gas-phase dissociative ionization e⁻ + SiMe3(tBu) → SiMe3 + tBu⁺ + 2 e⁻ by B2GP-PLYP-D3(BJ)//ωB97X-D3(BJ) (remark: not checked against measurements) → thermochemical threshold at 0 K 10.18 eV
gas-phase electron-impact dissociative ionization e + CoOF → CoO⁺ + F + 2e by B2GP-PLYP-D3(BJ)//ωB97X-D3(BJ) (remark: not checked against measurements) → thermochemical threshold at 0 K 13.76 eV
gas-phase dissociative electron attachment e⁻ + Si(OMe)3(StBu) → Si(OMe)3⁻ + StBu by PBE0-D3(BJ)//ωB97X-D3(BJ) (remark: not checked against measurements) → thermochemical threshold at 0 K 2.64 eV
gas-phase dissociative electron attachment e⁻ + RhCp(CO)(OH2) → RhCp(OH2)⁻ (as loosely held pieces) + CO by r2SCAN-D4//ωB97X-D3(BJ) (remark: not checked against measurements) → thermochemical threshold at 0 K 1.94 eV
gas-phase dissociative ionization e⁻ + InCl2(OPh) → InCl(OPh)⁺ (rearranged) + Cl + 2 e⁻ by ωB97M-V//ωB97X-D3(BJ) (remark: not checked against measurements) → thermochemical threshold at 0 K 11.12 eV
gas-phase electron-impact dissociative ionization e + POI → PO⁺ + I + 2e by ωB97M-V//ωB97X-D3(BJ) (remark: not checked against measurements) → thermochemical threshold at 0 K 10.55 eV
electron-induced loss of a singly charged hydrogen cation from gas-phase HCHO leaving neutral HCO and 2 free electrons by B2GP-PLYP-D3(BJ)//ωB97X-D3(BJ) (remark: not checked against measurements) → thermochemical threshold at 0 K 17.20 eV
gas-phase electron-impact dissociative ionization e + GaF(OH) → Ga(OH)⁺ + F + 2e by PBE0-D3(BJ)//ωB97X-D3(BJ) (remark: not checked against measurements) → thermochemical threshold at 0 K 12.67 eV